Calculations on conduction electrons in monoclinic Cd2Sn2SbP3 [C2] with r2SCAN+SOC (remark: The undoped crystal's own electrons and holes change the coefficient by 10 μV/K or more up to 10¹⁸ per cm³ at 900 K, and the second set's often at heavier doping and lower temperature too. Those values hang on the gap, and on giving electrons and holes the same relaxation time. r2SCAN usually makes a gap too narrow. HSE06 gives these bands a gap of 0.79 eV) yield a maximum power factor divided by relaxation time at 300 K of 1.1 ×10¹⁰ W/(m K² s), a maximum power factor divided by relaxation time at 600 K of 5.5 ×10¹⁰ W/(m K² s) and a maximum power factor divided by relaxation time at 900 K of 16 ×10¹⁰ W/(m K² s).